DFT results

LiNbO3-type FeScO3 (R3c) by r²SCAN+U -> weak magnetisation μ0M 8.7 mT
perovskite CaTcO3 by r²SCAN -> weak magnetisation μ0M 12.4 mT
CaReO3 (Pnma, #62) by GGA-PBEsol -> weak magnetisation μ0M 13.7 mT
CrSbO3 (Pnma, #62) by r²SCAN+U -> weak magnetisation μ0M 36.9 mT